{"formula": "C10H5ClF2As2OS", "sg": "P-1", "xc": "PBEsol+D3", "remark": "doubtful: it includes the strain energy of another functional's geometry", "E_form [eV atom⁻¹]": -0.10}
{"formula": "CuAsSe4", "sg": "I41md", "xc": "DFT (PBEsol)", "density of states within about 0.4 eV of the Fermi energy [states/eV per atom]": 0.770, "energy difference ΔE with respect to the C2/m phase [meV/atom]": 213.8}
{"formula": "TaWNb2S8", "sg": "P3m1", "xc": "rVV10", "density of states within about 0.4 eV of the Fermi energy [states/eV per atom]": 0.533, "Voigt–Reuss–Hill shear modulus [GPa]": 25.82, "VRH Young's modulus [GPa]": 67.02, "elastic stiffness c11 [GPa]": 182.5, "elastic stiffness c12 [GPa]": 62.42, "elastic stiffness c13 [GPa]": 11.25}
{"formula": "UZnGa", "sg": "P63/mmc", "xc": "SevenNet-0 (machine-learned potential)", "mean atomic volume [A^3/atom]": 18.4}